With DFT-r2SCAN, we obtain for Mo5WV4 (space group P4/mmm) a wavelength (dip in reflectance) of 410 nm and a reflectance (dip in reflectance) of 55 %.
With DFT-r2SCAN, we obtain for Zn8PdNi2 (space group Cmmm) a wavelength (dip in reflectance) of 480 nm and a reflectance (dip in reflectance) of 48 %.
Calculations on NbTa11 (space group Cmmm) with DFT-r2SCAN yield a wavelength (dip in reflectance) of 550 nm and a reflectance (dip in reflectance) of 35 %.
With DFT-r2SCAN, we obtain for Zn3Pt2Sc (space group P6/mmm) a wavelength (dip in reflectance) of 540 nm and a reflectance (dip in reflectance) of 41 %.
With DFT-r2SCAN, we obtain for Pt9PdSc2 (space group P4/mmm) a wavelength (dip in reflectance) of 630 nm and a reflectance (dip in reflectance) of 57 %.
Calculations on In5NiY (space group P4/mmm) with DFT-r2SCAN yield a wavelength (dip in reflectance) of 740 nm and a reflectance (dip in reflectance) of 60 %.
With DFT-r2SCAN, we obtain for antiperovskite InCo3N a wavelength (dip in reflectance) of 400 nm and a reflectance (dip in reflectance) of 37 %.
Calculations on CaSr2GeN (space group P4/mmm) with r2SCAN+rVV10 yield a wavelength (dip in reflectance) of 570 nm and a reflectance (dip in reflectance) of 19 %.
With DFT-r2SCAN, we obtain for HfAgAuZn (space group F-43m) a wavelength (dip in reflectance) of 480 nm and a reflectance (dip in reflectance) of 37 %.
Calculations on NiNb2Se6 (space group C2/m) with r2SCAN+rVV10 yield a wavelength (dip in reflectance) of 460 nm and a reflectance (dip in reflectance) of 33 %.
With DFT-r2SCAN, we obtain for InScCa (space group P63/mmc) a wavelength (dip in reflectance) of 450 nm and a reflectance (dip in reflectance) of 36 %.
With DFT-r2SCAN, we obtain for Sr3Ge3Si (space group C2/m) a wavelength (dip in reflectance) of 530 nm and a reflectance (dip in reflectance) of 41 %.
With DFT-r2SCAN, we obtain for Ni2FeLa (space group R-3m) a wavelength (dip in reflectance) of 620 nm and a reflectance (dip in reflectance) of 54 %.
Calculations on InVTiC (space group P-6m2) with DFT-r2SCAN yield a wavelength (dip in reflectance) of 620 nm and a reflectance (dip in reflectance) of 48 %.
Calculations on beta-Pd3Mg with DFT-r2SCAN yield a wavelength (dip in reflectance) of 490 nm and a reflectance (dip in reflectance) of 56 %.
Calculations on SnPd6Sc (space group P4/mmm) with DFT-r2SCAN yield a wavelength (dip in reflectance) of 580 nm and a reflectance (dip in reflectance) of 56 %.